Calculated properties

formula & symmetry & case & observed & theory & remark & surface energy [J/m^2] \\
\hline
β-trisilicon tetranitride & No. 176 & (0001) surface, d_slab = 4.4 Å & Si3N4 (phase not stated): mean surface energy = 1.8 J/m² (powder, clean, not oxidised) & PBEsol+D3 & doubtful: it includes the strain energy of another functional's geometry & 3.35 \\
Co3 Fe1 & No. 221 & (1 1 1) surface, d_slab = 4.0 Å & - & r²SCAN & - & 2.40 \\
Ge1 O4 Sn1 & No. 14 & (0 1 0) surface, d_slab = 4.6 Å & - & revPBE & - & 0.69 \\
WCu & P4/mmm & (110) surface, 14.9 Å film & - & PET-OMAD-S (machine-learned potential) & - & 2.72 \\
PbFCl-type zirconium oxide sulfide & - & (1 0 1) surface, d_slab = 9.3 Å & - & GGA-PBE & doubtful: it includes the strain energy of another functional's geometry & 1.16 \\
Ni2 Se2 Tl1 & No. 139 & (1 0 1) surface, d_slab = 11.0 Å & - & r²SCAN & doubtful: it includes the strain energy of another functional's geometry & 0.39 \\
Ag1 Co1 & No. 129 & (1 1 0) surface, d_slab = 3.9 Å & - & EAM (force field) & - & 1.37 \\
bronze-phase titania & - & (0 0 1) surface, d_slab = 12.5 Å & TiO2 (rutile, P42/mnm): mean surface energy = 2.2 J/m² (anhydrous surface) & SevenNet-l3i5 (machine-learned potential) & - & 0.43 \\
Al4 Ga1 P5 & No. 119 & (1 0 0) surface, d_slab = 5.8 Å & - & GGA-PBE & - & 0.92 \\
CoNiRu & Imm2 & (010) surface, 3.5 Å film & - & PET-OMat-S (machine-learned potential) & - & 2.54 \\
Ag1 Co1 Sb2 & No. 164 & (10-10) surface, d_slab = 3.5 Å & - & GGA-PBEsol & doubtful: it includes the strain energy of another functional's geometry & 0.96 \\
barium dichloride & No. 189 & (10-10) surface, d_slab = 20.7 Å & - & GGA-PBEsol & - & 0.29 \\